Computed values

Formula, Case, Method, Remark, ¹⁷O QCC (C_Q) [MHz]
amorphous InGaZnO4 of low density (4.75 g/cm³), "O atom (bonded to 1 In, 1 Ga and 1 Zn; 2.58 Å from the defect) at interstitial H (charge -1; as a hydroxyl; nearest metals Zn at 2.5 Å, In at 2.6 Å, Zn at 2.6 Å, In at 3.0 Å and Zn at 3.0 Å)", LAK on r2SCAN geometries, "such values missed their lab check; a learned potential made the glass; it may ionize in a larger cell; metals trap two of the electrons, and in HSE06 such forms are almost never as stable as charge +1", 4.27